Simulation summary

Cu₂₄CoSn₄W₃S₃₂ (I4̄2m, #121) / DFT (r2SCAN) / net magnetization: 0.00 Bohr magnetons per atom
VMnB3 (Cmcm), (010) surface / DFT (r2SCAN) / surface energy: 2.38 J m⁻²